Computed values

An ordered monolayer of the silanetriol C12H12O3Si (O-H* + R-Si(OH)3 → O-Si(OH)2R* + H2O, R = biphenyl-4-yl) on 4H-SiC(0001), with one OH on each top Si atom (4.07 molecules per nm², 2 per cell) was studied in rev-vdW-DF2 (remark: on the hexagonally stacked one of this polytype's two terraces; the silanes aren't cross-linked), where its average number of bonds formed with the substrate equals 1 per molecule and its bond length ⟨r(Si_mol–O_surf)⟩ equals 1.64 Å.

Within r²SCAN, the F–Sb complex (F(i)–Sb(Si)) in zinc blende Si0.5Ge0.5 (an ordered alloy, charge 0, Cs symmetry, local vibrational mode: the 3rd highest of 5 found about its light atoms, in a phonon gap) (remark: the defect has a further local mode, which wasn't calculated) is found to have a fraction of the mode's kinetic energy localized on the defect's F atom of 0.61, a kinetic energy distribution (KED) fraction for one silicon atom 1.84 Å from the defect's fluorine of 0.12, a mode kinetic energy fraction on the top contributor of 4 nearby Ge atoms of 0.05, a squared amplitude of the normalized mass-weighted eigenvector on a Sb atom close to the defect of 0.04, a mode kinetic energy fraction on the 2nd-largest contributor of 4 nearby Ge atoms of 0.03 and a mode kinetic energy fraction on the 3rd-largest contributor of 4 nearby Ge atoms of 0.02.

Within RPBE, W diffusion along the Σ11 (332)[1-10] symmetric tilt grain boundary in bcc Mo (remark: the same calculation in r2SCAN missed its lab check) is found to have a ΔE_seg (reference: most stable solute site in bulk Mo, negative = segregation favored) of 0.01 eV.

An O atom (bonded to 3 Zn; 3.20 Å from the defect) at an O vacancy holding one H (charge -1; as H on metal; the missing O was bonded to 1 Ga and 3 Zn; nearest metals Zn at 1.7 Å, Ga at 1.9 Å, Zn at 1.9 Å, Zn at 2.0 Å and Zn at 3.5 Å) in amorphous GaZnO_x (Ga/Zn = 1/2) was studied in LAK on r²SCAN geometries (remark: such values missed their lab check; a learned potential made the glass; it may ionize in a larger cell; metals trap two of the electrons, and in HSE06 such forms are almost never as stable as charge +1), where its C_Q(¹⁷O) equals 4.04 MHz.

Within r²SCAN, an O atom (bonded to 1 In and 2 Ga; 3.32 Å from the defect) at interstitial H (charge -1; as a hydroxyl; nearest metals Ga at 2.2 Å, Ga at 2.7 Å, Ga at 2.7 Å, Ga at 2.8 Å and In at 3.0 Å) in a-In–Ga–Zn–O with cation ratio In:Ga:Zn = 1:4:1 (remark: not checked against measurements; a learned potential made the glass; metals trap two of the electrons, and in HSE06 such forms are almost never as stable as charge +1; includes a lasting rearrangement of the glass; without the cell's charged background, about 0.2 eV higher per unit of positive charge; with the core hole its sign may differ) is found to have an initial-state O 1s core-level binding energy shift relative to the O average in the defect-free film of -0.86 eV and an initial-state ΔBE(O 1s) vs. the same atom without the defect of -0.15 eV.

Within r²SCAN-D4/SMD//B3LYP-D4, OH⁻ attack on the Si-C bond of SiH-CH2 at one corner of cage Si4(CH2)6, the remaining corners capped with H, in water (cluster model of SiC) (3 further explicit waters, etchant at 1 mol/L, an alternative to the lowest path found, direct path with no adduct) (remark: this method missed its lab check) is found to have an effective activation Gibbs energy at 25 °C (maximum rise above the lowest preceding minimum, reactants included) of 136.4 kJ mol⁻¹.

The H–P complex (H(i)–P(In)) in InP (charge +1, C3v symmetry, local vibrational mode: the highest of 9 found about its light atoms, mainly a stretch of P-H) was studied in r²SCAN (remark: further local modes may be missing), where its 1D anharmonic fundamental frequency along this mode equals 2240 cm-1, its anharmonic first-overtone frequency equals 4388 cm-1, its anharmonic fundamental frequency with H replaced by D equals 1626 cm-1, its anharmonic H/D frequency ratio equals 1.378 and its (ν_anh − ν_harm)/ν_harm equals -4.1 %.

Within HSE, N on O's site in anatase TiO2 in I41/amd (net spin 1 μB at charge 0 and 0 μB at charge -1) (remark: one charge is never the lowest (negative U); such values missed their lab check) is found to have an emission linewidth at 0 K for electron capture by the 0 charge state of 0.63 eV.

Within HSE06 ΔSCF on r²SCAN geometries, the Y–Ga complex (YAl–GaAl) in α-Al2O3 (charge -2, atom: Y with 6 O at 2.15 to 2.21 Å and 1 Ga at 2.60 Å, part of the defect) (remark: such values missed their lab check, which had only other elements) is found to have an Y 3d core-level binding energy shift relative to substitutional Y on the Al site in charge state 0 of -2.86 eV.

Pd on Ga's site in luzonite Ga3AlAs4 in P-43m (an ordered alloy) was studied in r²SCAN with HSE06 band edges (remark: less sure for a partly filled d or f shell), where its E(0/+1) - E_VBM equals 0.33 eV, its E_CBM - E(0/+1) equals 1.34 eV, its E(-1/0) - E_VBM equals 0.69 eV and its E_CBM - E(-1/0) equals 0.98 eV.

Within rev-vdW-DF2, H2 on H-precovered Ru(10-15) (14.8 H/nm²) (1.35 nm² cell) (remark: an adsorbed state may be short-lived; it may split as it lands; the layer has a lower arrangement that the search missed) is found to have a d(H_ads–Ru_surf), shortest of 1.76 Å and an adsorbate H–H bond length of 0.89 Å.

Fe on Ta's site in TaSi2 in P6222 was studied in optB86b-vdW on r²SCAN geometries (remark: not checked against measurements), where its dissolution energy of Fe with elemental bulk Fe and Ta as reference states equals 1.66 eV.

Within r²SCAN-D4//PBE0-D3(BJ), the gas-phase reaction Os(CO)5 → Os(CO)4 + CO (remark: this method missed its lab check) is found to have a bond dissociation energy at 298 K (as an enthalpy) of 174.5 kJ mol⁻¹.

An O atom (bonded to 2 In, 1 Ga and 1 Zn; 3.35 Å from the defect) at an O vacancy holding one H (charge -1; as H on metal; the missing O was bonded to 2 In, 1 Ga and 1 Zn; nearest metals Ga at 1.9 Å, Zn at 2.1 Å, In at 2.2 Å, In at 2.4 Å and In at 3.6 Å) in a-In–Ga–Zn–O with cation ratio In:Ga:Zn = 3:2:1 was studied in r²SCAN (remark: not checked against measurements; a learned potential made the glass; it may ionize in a larger cell; metals trap two of the electrons, and in HSE06 such forms are almost never as stable as charge +1; without the cell's charged background, about 0.2 eV higher per unit of positive charge; with the core hole its sign may differ), where its initial-state O 1s core-level binding energy shift relative to the O average in the defect-free film equals -0.22 eV and its initial-state ΔBE(O 1s) vs. the same atom without the defect equals 0.03 eV.

Within PBEsol ΔSCF on r²SCAN+rVV10 geometries, a surface Ta atom (bonded to 10 Ta, and to 2 C and Pt of the adsorbate; 0.1 Å above the adsorbate-free surface's top heavy atom; one of 2 alike) beside reacted Pt(MeCp)Me3 (split into C8H13Pt (on Ta) and CH3 (on Ta)) on bare Ta(110) (coverage 0.81 per nm²) (remark: its lab check passed, but had no case like this; other products may be lower) is found to have a Ta 4f7/2 core-level binding energy (CLBE, Fermi-level reference, aligned to one measured peak) of 22.14 eV and a Ta 4f7/2 relative binding energy (substrate line set to zero) of 0.57 eV.

Within r²SCAN+rVV10, a loss peak (mostly the O-H stretch of weakly hydrogen-bonded OH bonded to two Zn; the lower in wavenumber of 2 such) in the infrared difference spectrum (after less before, reacting groups only, field normal to the surface, 20 cm-1 line width) of the step O-MoO2Cl* + H2O → O-MoO2(OH)* + HCl (earlier: MoO2Cl2 binds at O-H and loses Cl as HCl) on amorphous InGaZnO4 surface carrying 6.9 × 10¹⁴ OH/cm² (1.2 nm² cell) (remark: such values missed their lab check in r2SCAN+rVV10; one small patch, and a learned potential made the glass; the product may have lower forms) is found to have a harm. freq. of 3688 cm-1.

Within ωB97X-D3(BJ), the gas-phase protolysis MoO2(acac)2 + CH3CH(CH3)OH → MoO2(CH3CH(CH3)O)(acac) + Hacac (Hacac: acetylacetone (enol), acac: acetylacetonate) is found to have a reacting Mo-O bond length in reactant 1 of 2.00 Å, a first-reactant Mayer bond order for the Mo–O bond that undergoes reaction of 0.95, a Mo Hirshfeld charge (first reactant) of 0.93 e, a H–O bond length (reacting bond, second reactant) of 0.96 Å and a Mayer bond index for the H-O bond that reacts in the second reactant of 0.98.

Within TASK on r²SCAN geometries, GaSb (F-43m) with C on 1.56% of the Sb sites (2.7×10²⁰ cm⁻³) (periodic array of neutral dopants, at the undoped r2SCAN+rVV10 lattice, no spin-orbit coupling) (remark: the same calculation in HSE06 missed its lab check) is found to have a Burstein–Moss shift of the undoped host at the same hole concentration in the rigid-band approximation of 0.322 eV, a plasma effective mass of holes (undoped host, rigid bands, same carrier density) of 0.293 m_e and a ħω_p (unscreened, undoped host in the RBA, equal hole density) of 1.14 eV.

Within LAK on r²SCAN geometries, a Ga atom (bonded to 4 O; 3.19 Å from the defect) at an O vacancy holding one H (charge +1; as H on metal; the missing O was bonded to 2 Ga and 1 Zn; nearest metals Ga at 1.8 Å, Zn at 2.2 Å, Ga at 2.9 Å, Zn at 3.1 Å and Zn at 3.2 Å) in a-In–Ga–Zn–O with cation ratio In:Ga:Zn = 1:1:2 (remark: such values missed their lab check; a learned potential made the glass; includes a lasting rearrangement of the glass; the sign means little, as η is near 1) is found to have a gallium-71 quadrupolar coupling C_Q of 21.6 MHz.

Within r²SCAN ΔSCF, an O atom (neighbours Zn at 1.93 Å (which has 3 O), Zn at 1.96 Å (4 O), Zn at 1.97 Å (4 O), Zn at 2.13 Å (5 O); 2.8 Å from the defect) at an O vacancy holding two H (charge 0; as two H on metals; the missing O was bonded to 1 In, 1 Ga and 2 Zn; nearest metals Ga at 1.8 Å, Zn at 2.1 Å, In at 2.4 Å, Zn at 2.6 Å and Ga at 3.3 Å) in a-In–Ga–Zn–O with cation ratio In:Ga:Zn = 1:1:4 (remark: not checked against measurements; a learned potential made the glass) is found to have an O 1s core-level binding energy shift relative to the O average in the defect-free film of -0.01 eV.

Within r²SCAN, an In atom (bonded to 5 O; 2.42 Å from the defect) at interstitial H (charge -1; as a hydroxyl; nearest metals Zn at 2.2 Å, In at 2.3 Å, In at 2.4 Å, In at 2.6 Å and Zn at 2.7 Å) in amorphous In-Zn oxide (In:Zn = 2:1) (remark: such values missed their lab check, which had only other elements; a learned potential made the glass; it may ionize in a larger cell; metals trap two of the electrons, and in HSE06 such forms are almost never as stable as charge +1; includes a lasting rearrangement of the glass) is found to have a ¹¹⁵In nuclear quadrupole coupling constant (C_Q) of 228 MHz and an asymmetry η_Q of the quadrupole coupling tensor of 0.55.

Within r²SCAN+rVV10, a freestanding (011)-oriented Hf0.5Zr0.5O2 thin film 8 cation layers thick, cut from the ferroelectric orthorhombic Pca2_1 phase (polar axis c, Hf and Zr in alternate planes, at -3% biaxial strain, with 1 × (OH⁻ added on the positive face and H⁺ added on the negative face) per 35 Å² cell) (remark: not checked against measurements; it may have no barrier to the lower form; only metastable) is found to have a ratio of mid-film to bulk polar displacement along the bulk polar direction of 81 % and an absolute in-plane polar displacement of the cations with respect to the anions at mid-film of 0.114 Å.

Within HISS, an N vacancy near the SiO2/polar-Al0.25Ga0.75N interfaces (5.8 Å into the Al0.25Ga0.75N from interface 2, the N face, (000-1), of Al0.25Ga0.75N against SiO2, at a site bonded to 2 Al + 2 Ga) (remark: one site in one model; includes a wider rearrangement of the stack; the same calculation in HSE06 missed its lab check) is found to have an effective correlation energy U_eff at charge state +1 of 2.69 eV and an effective correlation energy U_eff at charge state 0 of 0.12 eV.

Within PBEsol (partly with r²SCAN force constants) + T-matrix and Boltzmann transport, S on O's site in rutile SnO2 in P42/mnm (neutral, averaged over directions) (remark: the same calculation in r2SCAN missed its lab check) is found to have a critical defect density n_c for a 10% loss of lattice thermal conductivity (LTC) at 300 K of 3.3e+19 per cm³ and a critical defect density n_c for a 50% loss of lattice thermal conductivity (LTC) at 300 K of 5.2e+20 per cm³.

The reaction SiCl4 → SiCl3* + Cl* (dissociative adsorption) on adsorbate-free Cu(111) (0.88 nm² cell) was studied in r²SCAN+rVV10 (remark: this method missed its lab check on barriers), where its activation energy from the adsorbed state equals 0.78 eV, its apparent barrier referenced to separated reactants equals 0.29 eV, its E_a,rev equals 1.77 eV and its ΔE‡_overall, largest rise from any state to a subsequent one equals 0.78 eV.

Co diffusing by the vacancy mechanism in AlOs in Pm-3m (on Os's site, paired with a vacancy of Os, rich limits set by the pure elements or spontaneous vacancies, ignoring other compounds) was studied in RPBE on r²SCAN geometries (remark: the same calculation in r2SCAN missed its lab check; an upper bound; diffusion in real samples may be far faster), where its activation energy of diffusion with equilibrium vacancies, Os-rich equals 3.93 eV and its activation energy of diffusion with equilibrium vacancies, Al-rich equals 3.21 eV.

Sn on As's site in Al4Sb3As in P-43m (an ordered alloy) was studied in r²SCAN+rVV10 with HSE06 band edges (remark: unreliable, as a larger cell changes the relaxation energy greatly; this method missed its lab check on levels), where its d_FC (electron capture, initial charge state 0) equals 0.11 eV and its mean phonon energy of the q → q − 1 electron-capture transition with q = 0 equals 32 meV.

Within r²SCAN+rVV10, AlN in the flat-layer P6_3/mmc-type hexagonal structure (planarity imposed), with Zn on 16.7% and Si on 16.7% of cation sites (clamped to the wurtzite phase's (0001) plane at -1% biaxial strain, one quasi-random Al32Zn8Si8N48 cell) (remark: not checked against measurements) is found to have a unit-cell edge length a of 3.067 Å and a lattice parameter c of 4.765 Å.

Ni(N,N,N',N'-tetramethylethylenediamine)(CH3)Cl* + H* → Ni(N,N,N',N'-tetramethylethylenediamine)Cl* + CH4* on Ni(111) (tmeda: tetramethylethylenediamine) was studied in harmonic transition-state theory on rev-vdW-DF2 (remark: this method missed its lab check on barriers; only an estimate, as no saddle converged; further bonds break past the saddle), where its log10 of the forward rate constant in s⁻¹ at 200 °C, per site at unit coverages equals 6.6, its log10 of the forward rate constant in s⁻¹ at 300 °C, per site at unit coverages equals 7.8, its log10 of the forward rate constant in s⁻¹ at 400 °C, per site at unit coverages equals 8.6 and its log10(k_rev/s⁻¹) at 300 °C, per site at unit coverages equals -1.6.

Within r²SCAN, N_Si + H near the SiO2/Si(001) interface (model 3) (0.8 Å into the amorphous SiO2 from interface 1) (remark: one site in one model; includes a wider rearrangement of the stack; its rebonding leaves an atom further out short of a bond; not checked against measurements) is found to have a binding energy E_b referenced to an isolated H atom, positive for a bound state, with the defect charge unchanged at 0 of 3.15 eV, a binding energy E_b referenced to an isolated H atom, positive for a bound state, with the defect charge unchanged at -1 of 2.80 eV, a binding energy E_b with respect to a free H atom (E_F at the Si VBM, E_b > 0 if bound) of 3.02 eV, a H detachment energy to a free atom (electron chemical potential at Si midgap, positive if bound) of 3.15 eV and an E_bind (isolated H atom reference, E_F = E_CBM(Si), > 0 if bound) of 3.03 eV.

Within ωB97M-V/SMD//B3LYP-D4, the aqueous cleavage of the Sn-O bond of SnF3-OSi(OH)3 (a cluster model of a silicate of Sn) by water (3 further explicit waters, in pure water, hydrolysis) (remark: this method missed its lab check; the change with temperature is unreliable; the metal has fewer neighbors than in many solids, so may react far more easily than its film; the metal may hold too few waters; ωB97M-V's barriers on metals are below measured ones; forms with a further bridge, which can be much lower, were left out) is found to have an effective activation Gibbs energy at 80 °C (maximum rise above the lowest preceding minimum, reactants included) of 61.4 kJ mol⁻¹, a log10 k (Eyring, per bond, k in s⁻¹, 80 °C, pure water) of 3.8, an effective activation Gibbs energy at 160 °C (maximum rise above the lowest preceding minimum, reactants included) of 61.5 kJ mol⁻¹ and a log10 k (Eyring, per bond, k in s⁻¹, 160 °C, pure water) of 5.5.

the reaction Ni(tmeda)Cl2* → Ni(tmeda)Cl* + Cl* on Al/Ni-terminated NiAl(110) precovered with 7.3 CH3 per nm² (1.64 nm² cell, tmeda: tetramethylethylenediamine) was studied in harmonic transition-state theory on RPBE//rev-vdW-DF2 (remark: any barrier to entering the layer is left out; only an estimate, as no saddle converged; may be too fast, as any rise to the separated fragments isn't counted; may be bound too weakly, as this method favours another spin), where its log10 of the reactive sticking coefficient at 300 °C, neglecting site blocking by the layer equals -14.8.